The Sb_Ta defect in L12 TaRh₃ (sublattice concentration 1/8) was studied in HSE06, where its density of states N(E) averaged over approximately E_F ± 0.4 eV equals 0.383 states/eV per atom.
Within r²SCAN, Y₄AuAl₃ (P4/mmm, No. 123) is found to have a V/N of 23.4 Å^3/atom.